Computed values

formula	symmetry	case	method	electron affinity [eV]
(11-20)-oriented Y2CF2 surface	No. 164	thickness t = 9.1 Å	r²SCAN	1.83
(11-20)-oriented In5NP4 surface	No. 160	thickness t = 6.1 Å	LDA	4.66
(001)-oriented PbSnSe2 surface	No. 65	thickness t = 15.1 Å	HSE06	3.58
(001)-oriented BiTeS surface	No. 12	thickness t = 16.9 Å	HSE06	3.97